First-principles data

[HSE06] 4H-silicon carbide, F-for-C substitution paired with a Si vacancy, 4H polytype, charge +1, spin 1, on the hexagonal site of Si and the quasi-cubic site of C, about Cs symmetry, nucleus: Si with 4 C at 1.83 to 1.91 Å, 1.83 Å from the atom with the most spin, mean of 2 alike, the lower in isotropic coupling's size of 2 such: net spin on the atom (in its Voronoi cell) = 0.005 electrons, net s spin on the atom (in its PAW sphere) = -0.003 electrons, net p spin on the atom (in its PAW sphere) = -0.005 electrons, net d spin on the atom (in its PAW sphere) = 0.007 electrons
[r²SCAN] an extra N atom in amorphous Ru50Ta50, in one cell, at the highest saddle of the easiest endless path, with nearby atoms Ta 1.97, Ta 2.00, Ta 2.04, Ru 2.19 Å away (remark: a learned potential made the glass): Bader charge of N = -1.55 e, rough partial volume of N = 9.9 Å³, largest displacement of a host atom (one of Ta) = 0.38 Å
[PBEsol on HSE06 geometries] sinoite (disilicon dinitride oxide), F-for-O substitution paired with H in an interstitial position, charge -1, spin 1/2, about Cs symmetry, nucleus: Si with 1 O at 1.64 Å and 3 N at 1.72 to 1.73 Å, 3.07 Å from the atom with the most spin, mean of 2 alike (remark: this charge is never the stable one): net spin on the atom (in its Voronoi cell) = 0.010 electrons
[ωB97M-V//ωB97X-D3(BJ)] gas-phase dissociative ionization e⁻ + CF3CH=CHF → CF3CCHF⁺ (rearranged) + H + 2 e⁻, parent molecule: (E)-1,3,3,3-tetrafluoropropene: thermochemical threshold energy at 0 K = 12.66 eV
[LDA] LaScO3 perovskite, (110)-oriented film under +2% biaxial strain, Pnma phase (remark: not checked against measurements): strain energy relative to the stress-free cell = 29.8 meV per formula unit, mean in-plane stress (positive if tensile) = 4.1 GPa
[HSE06 on r2SCAN geometries] amorphous phase of In-Ga-Zn-O with 1:1:4 cation stoichiometry, O atom (bonded to 1 Ga and 3 Zn; 3.31 Å from the defect) at an O vacancy (charge +2; the missing O was bonded to 1 In and 3 Zn; nearest metals Zn at 2.4 Å, Zn at 2.4 Å, Zn at 2.4 Å, In at 2.6 Å and Zn at 3.1 Å) (remark: such values missed their lab check; a learned potential made the glass; includes a lasting rearrangement of the glass; the sign means little, as η is near 1): quadrupole coupling C_Q of ¹⁷O = -1.47 MHz
[r2SCAN-D4//ωB97X-D3(BJ)] the gas-phase dissociative ionization e⁻ + GaH3(C2H4) → GaH2(C2H4) + H⁺ + 2 e⁻ (remark: not checked against measurements): thermochemical threshold energy at 0 K = 16.38 eV
[RPBE//r2SCAN+rVV10] otherwise H-covered Si(110), reaction GeH4(g) → GeH3* + H* (dissociative adsorption) at two bonded surface atoms (bare Si and bare Si), 1.25 nm² cell (remark: not checked against measurements): adsorption energy before reaction (negative if bound) = 0.11 eV, reaction energy (from the separated reactants to the product) = -1.79 eV
[scalar-relativistic Hartree-Fock] Ru–Bi pair (neutral atoms, isolated), lowest-energy spin-unrestricted solution found (remark: unlike r2SCAN's): net number of unpaired spins (0.5 Å apart) = 3, net number of unpaired spins (0.9 Å apart) = 1, net number of unpaired spins (1.4 Å apart) = 3, net number of unpaired spins (1.5 Å apart) = 5, net number of unpaired spins (1.6 Å apart) = 5
[r²SCAN] zirconium trialuminide in I4/mmm, no. 139, Mg-for-Al substitution, Wyckoff position 4c (Al), D0_23 phase (remark: not checked against measurements): formation energy relative to that of Mg's most stable site (extreme Al-rich limit, where a native defect costs no energy) = 1.33 eV, formation energy relative to that of Mg's most stable site (extreme Zr-rich limit, where a native defect costs no energy) = 0.17 eV, formation energy relative to that of Mg's most stable site (chemical potentials midway between their two extremes) = 0.17 eV
[PBE0-D3(BJ)//ωB97X-D3(BJ)] gas-phase dissociative electron attachment e⁻ + ZnCl(NEtMe) → Zn(NEtMe) + Cl⁻ (remark: not checked against measurements): thermochemical threshold energy at 0 K = 1.05 eV
[r²SCAN] a-InGaZnO4 (cooling rate 270 K/ps), In atom (bonded to 6 O; 3.38 Å from the defect) at an O vacancy holding two H (charge 0; as two H on metals; the missing O was bonded to 1 In, 1 Ga and 2 Zn; nearest metals Ga at 1.9 Å, Zn at 2.1 Å, Zn at 3.1 Å, In at 3.3 Å and In at 3.4 Å) (remark: not checked against measurements; a learned potential made the glass; includes a lasting rearrangement of the glass; with the core hole its sign may differ): initial-state In 1s binding-energy shift (relative to its element's mean in the defect-free film) = 0.21 eV, initial-state In 1s binding-energy shift (relative to the same atom without the defect) = 0.07 eV
[ωB97X-D3(BJ)] gaseous Si(OH)(OtBu)3, name: tris(tert-butoxy)(hydroxy)silane: zero-point energy = 10.832 eV
[B2GP-PLYP-D3(BJ)//ωB97X-D3(BJ)] gas-phase dissociative ionization e⁻ + 1,3,5-C6H3F3 → C6H2F3 (SMILES Fc1[c]c(F)cc(F)c1) + H⁺ + 2 e⁻, parent molecule: 1,3,5-trifluorobenzene (remark: this method's mean absolute error is over its lab check's limit): thermochemical threshold energy at 0 K = 18.63 eV
[HSE06] O vacancy holding two H in amorphous In-Ga-Zn oxide (In:Ga:Zn = 3:1:1), per-site values, averaged (remark: a learned potential made the glass; not checked against measurements; a larger cell would probably lower r2SCAN's barrier at most sites): lowest single-hop barrier (charge 0, from two H on metals to H2) = 1.18 eV
[PBEsol ΔSCF on r2SCAN geometries] monoclinic hafnia, S-for-O substitution paired with N in an interstitial position, charge -3, on the O site with 3 Hf at 2.04 to 2.14 Å, atom: N with 4 Hf at 2.06 to 2.16 Å and 3 O at 2.41 to 2.59 Å, part of the defect (remark: such values missed their lab check): core-level N 1s binding-energy shift (relative to N on O's site at charge -1) = -0.61 eV
[r2SCAN + spin-orbit coupling] Ba1 Ge3 Pd1 in I4mm, no. 107, geometry optimized at the r²SCAN level: mean Fermi velocity = 8.19 ×10⁵ m/s
[ωB97M-V//ωB97X-D3(BJ)] gaseous GaCl2(NHtBu), name: (tert-butylamido)dichlorogallium: Ga 4s share of the extra electron's orbital in the relaxed anion = 33 %, Ga 4p share of the extra electron's orbital in the relaxed anion = 26 %, Cl 3p share of the extra electron's orbital in the relaxed anion = 21 %, N 2p share of the extra electron's orbital in the relaxed anion = 6 %, share of the extra electron's orbital in the relaxed anion that lies outside the free atoms' occupied shells = 7 %, root-mean-square radius of the extra electron's orbital in the relaxed anion = 2.0 Å
[RPBE//rev-vdW-DF2] the reaction CH3C(CH3)N* → CH3C(CH2)N* + H* on W(110): activation barrier from the adsorbed reactant = 0.64 eV
[B2GP-PLYP-D3(BJ)//ωB97X-D3(BJ)] polar dissociation of an isolated La(SiH3)Cl2 molecule to LaCl2⁺ and SiH3⁻ by electron impact (remark: not checked against measurements): thermochemical threshold energy at 0 K = 7.02 eV
[RPBE ΔSCF on r2SCAN+rVV10 geometries] clean Ru(0001), C atom (in CH3Cl2Si; bonded to 3 H and Si) of reacted SiMeCl3 (split into CH3Cl2Si (on Ru) and Cl (on Ru)), surface coverage 0.99 nm⁻² (remark: its lab check passed, but had no case like this; other products may be lower): core-level C 1s binding energy (from the Fermi level, calibrated to one measured line) = 284.04 eV
[HSE06 ΔSCF] nitrided SiO2 on the polar faces of 4H-SiC, O atom (bonded to 2 Si at 1.61 to 1.62 Å with an angle of 144°; 4.7 Å from the defect's centre; 3.2 Å into the amorphous SiO2 from the interface at the Si face (0001) of 4H-SiC) at an O vacancy (charge 0; 5.4 Å into the amorphous SiO2 from the interface at the Si face (0001) of 4H-SiC) in a stack (remark: atoms' shifts narrowly missed their lab check; one small model of the interface): core-level O 1s binding-energy shift (relative to the same atom without the defect) = -0.01 eV
[r2SCAN+rVV10] wurtzite GaN alloyed with Be at 8.33% of the metal sites and O at 8.33% of the non-metal sites, zero external stress, random alloy modelled by one Ga44Be4N44O4 SQS (remark: not checked against measurements): lattice constant a = 3.152 Å, lattice constant c = 5.121 Å
[PBEsol on HSE06 geometries] amorphous InGa3Zn2O8 capped with amorphous HfO2, O vacancy (charge +2; 4.1 Å into the amorphous InGa3Zn2O8 from the interface; nearest its centre are O at 2.3 Å, In at 2.3 Å and In at 2.4 Å) in a stack (remark: atoms' shifts narrowly missed their lab check; one small model of the interface; includes a wider rearrangement of the stack; atoms move off their sites): initial-state O 1s binding-energy shift caused by the defect (one atom 2.8 Å from the defect's centre, the lower in value of 2 sorts there) = 0.55 eV, initial-state O 1s binding-energy shift caused by the defect (one atom 2.8 Å from the defect's centre, the higher in value of 2 sorts there) = 0.68 eV, initial-state Zn 2p binding-energy shift caused by the defect (one atom 3.0 Å from the defect's centre) = 0.38 eV, initial-state O 1s binding-energy shift caused by the defect (one atom 3.0 Å from the defect's centre) = 0.27 eV, initial-state O 1s binding-energy shift caused by the defect (one atom 3.2 Å from the defect's centre, the lower in value of 2 sorts there) = 0.28 eV, initial-state O 1s binding-energy shift caused by the defect (one atom 3.2 Å from the defect's centre, the higher in value of 2 sorts there) = 0.53 eV
[ωB97M-V/C-PCM//B3LYP-D4] cleavage of the Si–H bond in Si(SiH3)3-H (Si cluster model) by aqueous H2F3⁻, 1 M etchant, 3 more waters treated explicitly, associative channel (remark: this method missed its lab check): Gibbs energy barrier at 25 °C (largest rise from the reactants or any minimum reached first) = 96.8 kJ/mol, log10 of the Eyring rate per bond in s⁻¹ (25 °C, 1 mol/L of etchant) = -4.2
[HSE06] Pb2ZrTiO6 in R3m, interstitial Cr (remark: this charge state isn't settled): distance from the Cr atom to its nearest neighbour, O (charge +4) = 1.83 Å, distance from the Cr atom to its nearest neighbour, O (charge +3) = 1.92 Å, distance from the Cr atom to its nearest neighbour, O (charge +2) = 1.97 Å
[HISS] zinc-blende InP in F-43m, vacancy of P, net spin 0 μB at charge +3 and 1 μB at charge +2 (remark: one charge is never the lowest (negative U); such values missed their lab check): vertical emission energy if radiative (electron capture at charge +3) = 0.62 eV, vertical photoionization energy (electron release from charge +2) = 1.60 eV, vertical emission energy if radiative (hole capture at charge +2) = 0.13 eV, vertical photoionization energy (hole release from charge +3) = 1.10 eV
[r2SCAN+rVV10] methylated amorphous SiO2 with 2.8 × 10¹⁴ Si-CH3/cm² and 1.4 × 10¹⁴ OH/cm² (SiOCH model), bis(2,4-dimethylpentadienyl)ruthenium adsorbed on a full inhibitor layer of (dimethylamino)trimethylsilane (bound by SiMe3(NMe2) + H* → SiC3H9* + C2H7N; 0.7 per nm²), slab cell with a surface area of 1.45 nm² (remark: one patch of a glass that a learned potential made; the slab may have a lower form): shortest distance from the molecule's H to the surface's O = 2.55 Å, height of the precursor's Ru above the undisturbed layer's top heavy atom = 1.2 Å, net Bader charge of the adsorbed molecule = 0.01 e
[RPBE] substitutional germanium impurity at the Σ5 (210)[001] symmetric tilt grain boundary in face-centered cubic copper, one Ge per 0.14 nm² of grain boundary, 0 K tensile test along the boundary normal without Poisson contraction, 30-site bicrystal, smallest width 3.6 Å, boundary separation 12 Å, strain referenced to the pristine bicrystal length, tensile positive (remark: not fully relaxed): normal stress (at 13.5% strain) = 7.3 GPa, normal stress (at 15% strain) = 6.9 GPa
[B2GP-PLYP-D3(BJ)//ωB97X-D3(BJ)] gas-phase ion-pair formation e⁻ + SiCl(OMe)2 → SiCl(OMe)⁻ + OCH3⁺ (rearranged) + e⁻ (remark: not checked against measurements): thermochemical threshold energy at 0 K = 9.69 eV
[r2SCAN-D4//ωB97X-D3(BJ)] gas-phase dissociative ionization e⁻ + MoO2(NEtMe) → MoO(NEtMe)⁺ + O + 2 e⁻ (remark: not checked against measurements): thermochemical threshold energy at 0 K = 13.99 eV
[scalar-relativistic Hartree-Fock] Na–As pair (neutral atoms, isolated), lowest-energy spin-unrestricted solution found (remark: unlike r2SCAN's): net number of unpaired spins (0.6 Å apart) = 2